SnV4O12 (310) surface (space group C2)
functional: r2SCAN+rVV10
remark: may be polar
specific surface energy: 0.7 J/m²